DFT results

We ran DD-PBE0 on HSE06 geometries on the nitrogen vacancy next to a zinc substitutional on aluminum in aluminum nitride (AlN) (charge -1, spin 1/2, about Cs symmetry, nucleus: N with 4 Al at 1.88 to 1.90 Å, 3.72 Å from the atom with the most spin, mean of 2 alike) and found that its isotropic ¹⁴N hyperfine coupling a is 12.5 MHz, its axial ¹⁴N hyperfine coupling b (A∥ = a + 2b) is 1.33 MHz, its quadrupole coupling eQVzz/h of ¹⁴N is -0.20 MHz and its net spin on the atom (in its Voronoi cell) is 0.030 electrons.